With PBEsol+D3(BJ), we obtain for In2AlGaO6 (Cm) (remark: doubtful: it includes the strain energy of another functional's geometry) an energy relative to the composition-weighted average of InGaO3 and InAlO3 in their Cmc21 forms of 5.521 meV atom⁻¹.